Computed values

Pca2₁ Hf0.5Zr0.5O2 with 6.25% Sc on cation sites, compensated by vacancies on 1.56% of O sites, (111) thin film under -3% biaxial strain, one quasirandom Hf15Zr15Sc2O63 supercell by r2SCAN+rVV10 → mean Bader net atomic charge on scandium 2.11 e, mean Bader net atomic charge on hafnium 2.72 e, mean Bader net atomic charge on zirconium 2.68 e, mean Bader net atomic charge on oxygen -1.35 e
Sc-substituted m-phase HfO2 (P21/c) with a Sc cation fraction of 6.25% and a compensating O-vacancy fraction of 1.56%, in-plane lattice fixed to the polar phase's (111) plane at 0% biaxial strain, most stable orientation of this phase, one Hf30Sc2O63 special quasirandom structure by r2SCAN+rVV10 (remark: the monoclinic phase is strongly distorted) → mean Bader net atomic charge on scandium 2.12 e, mean Bader net atomic charge on hafnium 2.73 e, mean Bader net atomic charge on oxygen -1.37 e
Pca2₁ ZrO2 with 6.25% Sc on cation sites, compensated by vacancies on 1.56% of O sites, in-plane lattice fixed to the polar phase's (111) plane at -2% biaxial strain, most stable orientation of this phase, one Zr30Sc2O63 special quasirandom structure by r2SCAN+rVV10 → mean Bader net atomic charge on scandium 2.11 e, mean Bader net atomic charge on zirconium 2.68 e, mean Bader net atomic charge on oxygen -1.34 e